Computed values

PBEsol run on In2Al6Sb5As3 (P3m1), -0.5% biaxial strain in the (0001) plane finished: strain energy = 0.531 meV/atom, average in-plane stress (tensile positive) = -0.597 GPa
PET-MAD-S 1.6 (machine-learned potential) run on Ir3Si (I4/mcm), -2% biaxial strain in the (110) plane finished: strain energy = 18.92 meV/atom, average in-plane stress (tensile positive) = -11.29 GPa